Computed values

Q: What does DFT-r2SCAN give for the Ti-Cu-Al compound Ti2CuAl in Amm2, orthorhombic (at the lattice parameters of Sc2CuAl)?
A: The mean distance to the nearest neighbour is 2.687 Å and the mean distance from the Ti site to its 13 nearest neighbours is 3.082 Å.

Task: estimate the MACE-MPA-0 (machine-learned potential) result for the Mn-Co-Al compound Mn2CoAl in P4mm, tetragonal.
Answer: lowest optical phonon at the zone centre (negative if imaginary) 158.4 cm⁻¹

Q: What does LAK give for the Nb-Ta-Mo compound NbTa2Mo6 in P-31m, trigonal?
A: The density of states within about 0.2 eV of the Fermi level is 0.501 states/eV per atom.

Task: estimate the DFT-r2SCAN result for Pb2PtSeS2 in C2/c, monoclinic.
Answer: formation energy -0.40 eV per atom